First-principles data

## Ga2Te3 in No. 9, (010) slab
the study of adsorption in HSE06 (starting from r2SCAN's structures) results
remark: at this coverage
DFT-HSE06 adsorption energy of atomic hydrogen: 0.49 eV

## Pb5Nb3O12F in P63/m, (0001) surface
the study of adsorption in HSE06 (starting from r2SCAN's structures) results
DFT-HSE06 adsorption energy of atomic hydrogen: 0.72 eV

## Cu2ZnSiTe3S in No. 8, (010) slab
the study of adsorption in HSE06 (starting from r2SCAN's structures) results
remark: at this coverage
DFT-HSE06 adsorption energy of atomic hydrogen: 0.65 eV

## Nb5S4 in I4/m, (110) surface
the study of adsorption in HSE06 (starting from r2SCAN's structures) results
DFT-HSE06 adsorption energy of atomic hydrogen: -0.04 eV

## Cd2SiS4 in No. 82, (001) slab, slab: large
the study of adsorption in HSE06 (starting from r2SCAN's structures) results
DFT-HSE06 adsorption energy of atomic hydrogen: 0.37 eV

## NiCdBi in No. 216, (110) slab
the study of adsorption in HSE06 (starting from r2SCAN's structures) results
DFT-HSE06 adsorption energy of atomic hydrogen: -0.228 eV

## BaPtAs2 in No. 63, (010) slab
the study of adsorption in HSE06 (starting from r2SCAN's structures) results
remark: at this coverage
DFT-HSE06 adsorption energy of atomic hydrogen: 0.69 eV
ΔΔE_ads(H − S) from HSE06 hybrid DFT: 0.77 eV

## Rh2HfSn in No. 139, (112) slab
the study of adsorption in HSE06 (starting from r2SCAN's structures) results
DFT-HSE06 adsorption energy of atomic hydrogen: -0.54 eV
DFT-HSE06 adsorption energy of atomic sulfur: -1.551 eV
ΔΔE_ads(H − S) from HSE06 hybrid DFT: 1.02 eV